r2SCAN+U predicts that K3Ni2PdF9 (P4/mmm) has a volumetric mass density of 4.10 g/cc and a signed distance to the hull of all other phases (positive above) of 16 meV/atom.
Experimentally, Tl2SnS3 (monoclinic, C2/m) has a density of 6.27 g/cm³. DFT (r2SCAN) predicts that Tl2SnS3 (Cmc21) has a volumetric mass density of 5.97 g/cc, a signed distance to the hull of all other phases (positive above) of 18 meV/atom and a cohesive energy (E_coh) of 3.20 eV/atom.
DFT (r2SCAN) predicts that RbBa2Nb3O10 (Amm2) has a volumetric mass density of 5.70 g/cc, a signed distance to the hull of all other phases (positive above) of 33 meV/atom and a cohesive energy (E_coh) of 6.29 eV/atom.
DFT (PBE) predicts that RbMgSb (P4/nmm) has a volumetric mass density of 3.68 g/cc and a cohesive energy (E_coh) of 2.24 eV/atom.
DFT (PBE) gives Ho3S4 (I-43d) a volumetric mass density of 7.33 g/cc, a signed distance to the hull of all other phases (positive above) of 85 meV/atom and a total density of states (TDOS) at EF of 0.63 per eV per atom.
r2SCAN+D4 gives SiF3 (C2/m) a volumetric mass density of 2.41 g/cc and a signed distance to the hull of all other phases (positive above) of 68 meV/atom.
DFT (r2SCAN) gives Li13Cu2N5 (P6/mmm) a volumetric mass density of 2.21 g/cc, a signed distance to the hull of all other phases (positive above) of 7 meV/atom and a cohesive energy (E_coh) of 3.04 eV/atom.
DFT (r2SCAN) gives Sr2Fe(CN)2 (I4/mmm) a volumetric mass density of 3.96 g/cc, a signed distance to the hull of all other phases (positive above) of 112 meV/atom, a cohesive energy (E_coh) of 5.22 eV/atom and a total density of states (TDOS) at EF of 0.11 per eV per atom.
DFT (r2SCAN) predicts that Sr3EuO4 (Pm-3m) has a volumetric mass density of 5.86 g/cc, a signed distance to the hull of all other phases (positive above) of 19 meV/atom, a cohesive energy (E_coh) of 5.34 eV/atom and a total density of states (TDOS) at EF of 0.13 per eV per atom.
r2SCAN+rVV10 predicts that Ba3As2S8 (P-3m1) has a volumetric mass density of 3.95 g/cc, a signed distance to the hull of all other phases (positive above) of 16 meV/atom and a cohesive energy (E_coh) of 4.19 eV/atom.
DFT (r2SCAN) gives RbAgH2 (Immm) a volumetric mass density of 3.96 g/cc, a signed distance to the hull of all other phases (positive above) of 29 meV/atom and a cohesive energy (E_coh) of 2.17 eV/atom.
When BiOF (E0_1 type, P4/nmm) is measured, the density is 9.1 g/cm³. DFT (PBE) predicts that bismuth oxyfluoride (Imm2) has a volumetric mass density of 8.21 g/cc, a signed distance to the hull of all other phases (positive above) of 83 meV/atom and a cohesive energy (E_coh) of 3.99 eV/atom.
DFT (PBE) predicts that YNiAs (P63/mmc) has a volumetric mass density of 6.70 g/cc, a signed distance to the hull of all other phases (positive above) of 7 meV/atom, a cohesive energy (E_coh) of 5.04 eV/atom and a total density of states (TDOS) at EF of 0.46 per eV per atom.
r2SCAN+rVV10 gives Zr2IBrCl2 (Pm) a volumetric mass density of 5.11 g/cc, a signed distance to the hull of all other phases (positive above) of 26 meV/atom and a cohesive energy (E_coh) of 4.56 eV/atom.
r2SCAN+rVV10 predicts that BaMg2P2 (Pnma) has a volumetric mass density of 3.42 g/cc, a signed distance to the hull of all other phases (positive above) of 27 meV/atom and a cohesive energy (E_coh) of 3.70 eV/atom.
DFT (r2SCAN) gives Hf3Nb2GaSn3 (P63/mcm) a volumetric mass density of 10.73 g/cc, a signed distance to the hull of all other phases (positive above) of -61 meV/atom, a cohesive energy (E_coh) of 5.44 eV/atom and a total density of states (TDOS) at EF of 0.28 per eV per atom.